crystal  space group  system  theory  remark  result
CsRbK2Se6  Cm  -  DFT-PBEsol  -  reciprocal of the direction-averaged inverse hole effective mass 1.363 m0; mixing energy relative to RbKSe3 and CsKSe3 in the P1 structure -3.837 meV atom⁻¹
InAlPSb  P3m1  cadmium substitutional on indium, 1 of 9 replaced  PET-MAD-S 1.6 (machine-learned potential)  -  ΔE_sub 0.18 eV
InGaAlP3  P3m1  -  DFT-r2SCAN  doubtful: it includes the strain energy of another functional's geometry  formation energy -0.51 eV atom⁻¹
PbSnSe2  P4/nmm  (100) surface, 8.7 Å film  SCAN  -  electron affinity (EA) 3.63 eV
GeBiSbTe4  R3m  freestanding sheet, 1 monolayer  r²SCAN+rVV10  doubtful: it includes the strain energy of another functional's geometry  formation energy -0.10 eV atom⁻¹
HfReSi  P-62m  (10-10) surface, 6.0 Å film  DFT-PBEsol  -  surface energy σ 3.05 J m-2
GeSiO4  Pc  (010) surface, 10.2 Å film  DFT-PBEsol  -  ionization energy 8.00 eV
PdNi  C2/m  -  EAM (force field)  -  bulk modulus B 155 GPa
CoPtNi  P4/nmm  (100) surface, 6.6 Å film  PET-OMat-S (machine-learned potential)  -  surface energy σ 2.22 J m-2
Ag2CuAl3  P3m1  Ga substituting for Al (next to 3 Ag and 9 Al), 1 in 12  DFT-PBE  -  density of states within about 0.4 eV of the Fermi energy 0.311 states/eV per atom
ordered Ga1.5Al0.5O3  R3  -  DFT-PBEsol  -  formation energy -2.21 eV atom⁻¹
beta-LiAsSe2  -  (010) surface, 5.4 Å slab  PW91  -  ionization energy 5.27 eV
Sn2FeTaO6  Fm-3m  -  DFT-PBEsol  not the ground state  volume per atom 12.5 A^3/atom
LaSbOSe2  P4/nmm  (100) surface, 8.1 Å slab  LAK  -  ionization energy 5.22 eV
ZrHf5C5N  Cm  -  PET-MAD-S 1.6 (machine-learned potential)  -  polycrystalline transverse sound velocity 3.810 km s⁻¹; θD from elastic constants 539.7 K
ordered AlAs0.5P0.5  Cm  -  PET-OMat-S (machine-learned potential)  -  bulk modulus B 74 GPa
CdTiBr3Cl3  -  freestanding sheet  AM05  -  ionization energy 7.18 eV
rutile WO2  P42/mnm  (001) surface, 9.3 Å film  DFT-PBEsol  -  density of states within about 0.2 eV of the Fermi energy 0.313 states/eV per atom
ordered Sb2Se1.5Te1.5  C2/m  -  DFT-PBEsol  -  formation energy -0.18 eV atom⁻¹
CsMn2P2  I4/mmm  (101) surface, 3.6 Å slab  DFT (LDA)  doubtful  density of states within about 0.2 eV of the Fermi energy 0.567 states/eV per atom; spin polarization near EF -26.79 %
CoCu  P-6m2  (11-20) surface, 5.0 Å film  DFT-PBEsol  doubtful: it includes the strain energy of another functional's geometry  surface energy σ 2.68 J m-2
iron diantimonide  Pnnm  (001) surface, 7.8 Å slab  DFT-r2SCAN  doubtful  density of states within about 0.2 eV of the Fermi energy 0.696 states/eV per atom
delta-gallium selenide  P6_3mc  silicon substitutional on gallium (site 1 of 4), with 4.17% silicon  DFT (LDA)  doubtful  cell spin magnetic moment 0.001 Bohr magnetons; largest on-site spin moment 0.000 Bohr magnetons
TaTi3Si4  Pmmm  -  LAK  -  density of states within about 0.4 eV of the Fermi energy 0.508 states/eV per atom